Computed values

Q: What does SOGGA give for AgCuCdGeSe3S (P1)?
A: The mixing energy relative to AgCuCdGeSe<sub>4</sub> and AgCuCdGeS<sub>4</sub> in the I-4 structure is 1.724 meV atom⁻¹.